Computed values

At the HSE06 hybrid DFT level, BaPr2In2O7 in P42/mnm (remark: 4f levels left out) shows a theoretical smallest direct band-gap energy Eg,dir of 4.03 eV.
According to r2SCAN+rVV10, NpSe2S in P21/m has a net spin moment of 0.0 Bohr magnetons per atom.
At the r2SCAN meta-GGA level, Mn2CaP2 in I4/mmm shows an electron effective mass of 0.93 mₑ.
At the r2SCAN meta-GGA level, GdZn2 in Imma shows a Gd magnetic moment of 7.26 Bohr magnetons.
According to r2SCAN+U+rVV10 shifted to the HSE06 gap, CoZn2Cl6 in C2/c has a direct absorption edge (α = 1 μm⁻¹) of 4.74 eV, a theoretical offset of the absorption onset above the band gap of 0.00 eV, a direct absorption edge (α = 10 μm⁻¹) of 4.79 eV, an absorption coefficient at 589 nm from direct transitions of 0.00 per μm and a limiting efficiency of a 0.5-micrometre-thick solar cell based on the direct absorption spectrum of 0.0 %.
According to r2SCAN+U+rVV10, Cs2NaNiCl6 in P-3m1 has a Ni magnetic moment of 1.37 Bohr magnetons and a Cl magnetic moment of -0.05 Bohr magnetons.
According to r2SCAN meta-GGA, SnHfBa2O6 in Fm-3m has a K/G of 1.61, a longitudinal acoustic velocity of 6.27 km s⁻¹, a vt of 3.65 km s⁻¹, a mean sound speed of 4.05 km s⁻¹, a θD of 497 K and a minimum lattice thermal conductivity κ_min of 1.3 W/m-K.
According to r2SCAN meta-GGA, Ca3Cu4Si2 in C2/m has an optical dielectric constant (real part, 633 nm) of -2.5 and an Im(ε) at 633 nm of 19.
At the r2SCAN+U level, NpHgNaBr6 in P312 shows an enthalpy of formation of -1.4 eV atom⁻¹.
According to r2SCAN meta-GGA, IrTi2Hf in Immm has an elastic stiffness C11 of 202 GPa, an elastic stiffness C12 of 138 GPa, an elastic stiffness C13 of 111 GPa, an elastic stiffness C22 of 274 GPa, an elastic stiffness C23 of 99.0 GPa and an elastic stiffness C33 of 246 GPa.
According to r2SCAN meta-GGA, Gd4N2Se3 in C2/m has a mean atoms-in-molecules (AIM) basin volume for Gd of 17.5 Å^3, a mean atoms-in-molecules (AIM) basin volume for N of 18.4 Å^3 and a mean atoms-in-molecules (AIM) basin volume for Se of 35.2 Å^3.
According to HSE06 hybrid DFT, bikitaite (Li2Al2Si4O11(OH)2·H2O) in P1 has a theoretical smallest direct band-gap energy Eg,dir of 6.12 eV and a theoretical Eg (with SOC) of 6.12 eV.
At the r2SCAN meta-GGA level, CoSi64 in R-3m shows a first-neighbor distance r(Co–Si) of 2.32 Å and a Si–Si nearest-neighbor distance of 2.33 Å.
At the r2SCAN meta-GGA level, AlCuMn2 in P4mm shows an average Mn Bader charge of 0.04 e, an average Cu Bader charge of -0.97 e and an average Al Bader charge of 0.89 e.
At the r2SCAN+rVV10 level, K2FeSe2 in Ibam shows a mh* (∥ c) of 8.1 mₑ.
According to r2SCAN meta-GGA, wurtz-stannite CdLi2SiS4 has a K/G of 2.34, a longitudinal acoustic velocity of 4.94 km s⁻¹, a vt of 2.58 km s⁻¹, a mean sound speed of 2.89 km s⁻¹, a θD of 313 K and a minimum lattice thermal conductivity κ_min of 0.75 W/m-K.
According to r2SCAN meta-GGA, Al13Mn4Si4 in F-43m has a density of states at the Fermi level of 0.24 per eV per atom.
At the r2SCAN meta-GGA level, Rh4Mn3Sb in I4/mmm shows a R at λ = 450 nm of 44 %, a R at λ = 550 nm of 52 %, a R at λ = 633 nm of 51 % and a R at λ = 650 nm of 51 %.
According to r2SCAN meta-GGA, Zn3Rh4V in R-3m has a V 3d PDOS at EF (states/eV/V atom) of 0.78, a Rh 4d PDOS at EF (states/eV/Rh atom) of 0.46 and a Zn 3d PDOS at EF (states/eV/Zn atom) of 0.015.
At the r2SCAN meta-GGA level, Sn3InIr2Ca2 in Cm (remark: metallic, and in good metals electrons carry most of the heat) shows a K/G of 1.99, a longitudinal acoustic velocity of 4.00 km s⁻¹, a vt of 2.20 km s⁻¹, a mean sound speed of 2.45 km s⁻¹, a θD of 259 K and a minimum lattice thermal conductivity κ_min of 0.59 W/m-K.
According to r2SCAN meta-GGA, Sn2AlMgBa in I-4m2 has a (ρλ)_max (worst transport axis) of 34.4 ×10⁻¹⁶ Ω m².
According to r2SCAN with spin–orbit coupling, GaH6B in C2/c has a valence-band spin splitting Δv of 0.00 meV, a spin-splitting coefficient αVB of 0.00 eV Å, a spin-orbit-induced spin splitting in the conduction band of 0.00 meV and a spin-splitting parameter α of the conduction band of 0.00 eV Å.
According to r2SCAN+rVV10, VLi2Cs2Te4 in C222 has an enthalpy of formation of -1.0 eV atom⁻¹.
According to r2SCAN meta-GGA, Ni8Co2V in C2/m has a Co–Co nearest-neighbor distance of 2.42 Å, a Ni–Ni nearest-neighbor distance of 2.44 Å and a first-neighbor distance r(V–Ni) of 2.46 Å.